r2SCAN meta-GGA run on RuRhAl2 [Fm-3m], neutral Rh vacancy, 32-atom cell finished: average nearest-neighbor outward relaxation at the defect site = -0.007 angstrom, maximum change in position of a host atom = 0.013 angstrom
DFT (PBEsol) run on Ba2TaO4 [I4/mmm], neutral O vacancy (next to 1 Ta), 35-atom cell finished: average nearest-neighbor outward relaxation at the defect site = 0.011 angstrom, maximum change in position of a host atom = 0.053 angstrom
r2SCAN meta-GGA run on Cd4ZnSe4Te [Cm], neutral missing Se atom (V_{Se}) (site 2 of 4), 30-site supercell finished: average nearest-neighbor outward relaxation at the defect site = -0.313 angstrom, maximum change in position of a host atom = 0.684 angstrom
r2SCAN+rVV10 run on SnBiSe [P3m1], neutral missing Bi atom (V_{Bi}) (next to 3 Bi and 3 Se), 24-site supercell finished: average nearest-neighbor outward relaxation at the defect site = -0.192 angstrom, maximum change in position of a host atom = 1.107 angstrom
r2SCAN meta-GGA run on Li7AuN2 [Cmmm], neutral missing Li atom (V_{Li}) (12-fold site), 40-site supercell finished: average nearest-neighbor outward relaxation at the defect site = -0.001 angstrom, maximum change in position of a host atom = 0.249 angstrom
r2SCAN meta-GGA run on Sc2ZnVO6 [P1], neutral missing O atom (Va_{O}) (site 5 of 6), 30-site supercell finished: average nearest-neighbor outward relaxation at the defect site = 0.203 angstrom, maximum change in position of a host atom = 0.351 angstrom
r2SCAN meta-GGA run on 6H-perovskite Ba3CaRu2O9, neutral missing O atom (V_{O}) (next to 2 Ru), 30-site supercell (remark: not the ground state) finished: average nearest-neighbor outward relaxation at the defect site = -0.024 angstrom, maximum change in position of a host atom = 0.262 angstrom
r2SCAN+D3(BJ) run on MoVS2Se2 [Pm], neutral Se vacancy (site 1 of 4), 24-atom cell finished: average nearest-neighbor outward relaxation at the defect site = 0.245 angstrom, maximum change in position of a host atom = 0.521 angstrom
r2SCAN meta-GGA run on NiCu3 [P4/mmm], neutral Ni-on-Cu antisite (Ni_{Cu}) (next to 12 Cu), 32-site supercell finished: average nearest-neighbor outward relaxation at the defect site = -0.010 angstrom, maximum change in position of a host atom = 0.013 angstrom
DFT (PBEsol) run on Pb3Sn3Se2Te4 [P-1], neutral Se-on-Sn antisite (Se_{Sn}) (site 2 of 2), 36-site supercell finished: average nearest-neighbor outward relaxation at the defect site = -0.010 angstrom, maximum change in position of a host atom = 0.314 angstrom
r2SCAN meta-GGA run on ZrAg3S4 [P-43m], neutral S vacancy, 32-atom cell finished: average nearest-neighbor outward relaxation at the defect site = 0.425 angstrom, maximum change in position of a host atom = 0.637 angstrom
r2SCAN meta-GGA run on BaAlSnH [P3m1], neutral missing H atom (V_{H}), 36-site supercell finished: average nearest-neighbor outward relaxation at the defect site = -0.001 angstrom, maximum change in position of a host atom = 0.026 angstrom
r2SCAN meta-GGA run on Ti6PtGe2 [P-62m], neutral Pt-on-Ti antisite (6-fold site), 27-atom cell finished: average nearest-neighbor outward relaxation at the defect site = 0.029 angstrom, maximum change in position of a host atom = 0.085 angstrom
r2SCAN meta-GGA run on Sc5As4Se [I4/m], neutral missing Sc atom (V_{Sc}) (next to 5 As and 1 Se), 30-site supercell finished: average nearest-neighbor outward relaxation at the defect site = 0.023 angstrom, maximum change in position of a host atom = 0.058 angstrom
r2SCAN+D3(BJ) run on Te3Se4 [C2/m], neutral Te vacancy (site 2 of 2), 35-atom cell finished: average nearest-neighbor outward relaxation at the defect site = -0.037 angstrom, maximum change in position of a host atom = 0.596 angstrom
r2SCAN meta-GGA run on Sr4Zn3Ga [Pmm2], neutral missing Sr atom (V_{Sr}) (next to 4 Ga and 3 Zn), 32-site supercell finished: average nearest-neighbor outward relaxation at the defect site = 0.047 angstrom, maximum change in position of a host atom = 0.325 angstrom